{"formula": "SrCaSi", "sg": "P4_2/mmc, #131", "xc": "HSE12", "calculated smallest direct gap [eV]": 0.790}
{"formula": "RuIr2Zn6Pd3", "sg": "Cmmm", "xc": "DFT (PBEsol)", "bulk modulus [GPa]": 195}